First-principles data

| Crystal | System | Theory | Remark | Relative energy with respect to the wurtzite phase [meV per formula unit] |
|---|---|---|---|---|
| zinc blende AlN co-doped with 25% Zn and 8.33% Mo on the cation sites | 0 GPa, Al32Zn12Mo4N48 quasirandom supercell, single configuration | LDA | not checked against measurements; an electronic state is unsure; a structure has almost no gap, so the k-mesh may be too coarse | -29.1 |
| zinc blende AlN co-doped with 8.33% Zn and 8.33% Sn on the cation sites | 0 GPa, Al40Zn4Sn4N48 quasirandom supercell, single configuration | LDA | not checked against measurements | 17.0 |
| zinc and germanium co-doped GaN, hexagonal BN-like polymorph with planarity enforced, 8.33% and 8.33% of cation sites respectively | 0 GPa, Ga40Zn4Ge4N48 quasirandom supercell, single configuration | r2SCAN | not checked against measurements | 461.2 |
| zb-AlN with 2.08% P on the anion sublattice | no applied stress or strain, modeled with an Al48PN47 cell | HSE06 on r2SCAN+rVV10 geometries | not checked against measurements | 49.1 |